First-principles data

According to transition-state theory on ωB97M-V//r2SCAN+rVV10, methoxo(methyl)bis(methylcyclopentadienyl)hafnium adsorbed on a full inhibitor layer of acetic acid (bound by AcOH + OH* → C2H3O2* + H2O; 3.4 per nm²) on a-SiO$_{2}$ (4.1 OH/nm²) (in-plane cell area 1.45 nm², pressure of the gas 10 Pa) (remark: not checked against measurements; one patch of a glass that a learned potential made; the slab has a lower form; with estimated vibrations) has a log10 of the equilibrium site occupancy (fraction of sites) by the intact molecule at 250 °C, neglecting reactions of -6.4.
According to transition-state theory on optB88-vdW//r2SCAN+rVV10, HfCl4 adsorbed on a full inhibitor layer of (dimethylamino)trimethylsilane (bound by SiMe3(NMe2) → SiC5H14N* + ½ H2; 1.9 per nm²) on clean Ru(0001) surface (in-plane cell area 1.57 nm², pressure of the gas 10 Pa) (remark: not checked against measurements; it binds more strongly between the inhibitors; rates may be too high at low temperature; with estimated vibrations) has a log10 of the equilibrium site occupancy (fraction of sites) by the intact molecule at 250 °C, neglecting reactions of -8.5.
At the transition-state theory on r2SCAN+rVV10 level, MoOF4 adsorbed on a full inhibitor layer of (dimethylamino)trimethylsilane (bound by SiMe3(NMe2) → SiC5H14N* + ½ H2; 2.0 per nm²) on bare Mo(110) (1.54 nm² cell, gas at 10 Pa) (remark: not checked against measurements; the inhibitors move aside, over an unknown barrier; with estimated vibrations) shows a log10 of the equilibrium site occupancy (fraction of sites) by the intact molecule at 400 °C, neglecting reactions of 0.0.
According to transition-state theory on optB88-vdW//r2SCAN+rVV10, tricarbonyl(trimethylenemethane)ruthenium adsorbed on a full inhibitor layer of butylamine (bound by BuNH2 → C4H11N*; 1.7 per nm²), less one molecule per cell, on amorphous Si$_{3}$N$_{4}$ with 4.3×10¹⁴ cm⁻² NH$_{2}$ and 4.3×10¹⁴ cm⁻² NH (in-plane cell area 1.16 nm², pressure of the gas 10 Pa) (remark: not checked against measurements; one patch of a glass that a learned potential made; the slab has a lower form; with estimated vibrations) has a log10 of the equilibrium site occupancy (fraction of sites) by the intact molecule at 250 °C, neglecting reactions of -5.8.
According to transition-state theory on rev-vdW-DF2//r2SCAN+rVV10, ZrCl4 adsorbed on a full inhibitor layer of butanethiol (bound by BuSH → C4H9S* + ½ H2; 5.6 per nm²), less one molecule per cell, on clean TiN(100) surface (in-plane cell area 1.78 nm², pressure of the gas 10 Pa) (remark: not checked against measurements; its electronic state is in doubt; the reference layer relaxed to a lower form; with estimated vibrations) has a log10 of the equilibrium site occupancy (fraction of sites) by the intact molecule at 250 °C, neglecting reactions of -10.1.
According to transition-state theory on r2SCAN+rVV10, (diisopropylamino)silane adsorbed on a full inhibitor layer of (dimethylamino)trimethylsilane (bound by SiMe3(NMe2) → SiC5H14N* + ½ H2; 2.0 per nm²), less one molecule per cell, on clean W(110) surface (in-plane cell area 1.48 nm², pressure of the gas 10 Pa) (remark: not checked against measurements; with estimated vibrations) has a log10 of the equilibrium site occupancy (fraction of sites) by the intact molecule at 250 °C, neglecting reactions of 0.0.
At the transition-state theory on rev-vdW-DF2//r2SCAN+rVV10 level, bis(ethylcyclopentadienyl)ruthenium adsorbed on a full inhibitor layer of methanethiol (bound by MeSH → CH3S* + ½ H2; 6.1 per nm²) on bare Cu(111) (1.48 nm² cell, gas at 10 Pa) (remark: not checked against measurements; with estimated vibrations) shows a log10 of the equilibrium site occupancy (fraction of sites) by the intact molecule at 250 °C, neglecting reactions of -8.4.
At the transition-state theory on rev-vdW-DF2//r2SCAN+rVV10 level, Mo(CO)6 adsorbed on a full inhibitor layer of methanesulfonic acid (bound by MeSO3H + OH* → CH3SO3* + H2O; 3.6 per nm²), less one molecule per cell, on a-Al$_{2}$O$_{3}$ (7.2 OH/nm²) (in-plane cell area 1.11 nm², pressure of the gas 10 Pa) (remark: not checked against measurements; one patch of a glass that a learned potential made; the slab has a lower form; with estimated vibrations) shows a log10 of the equilibrium site occupancy (fraction of sites) by the intact molecule at 250 °C, neglecting reactions of -8.4.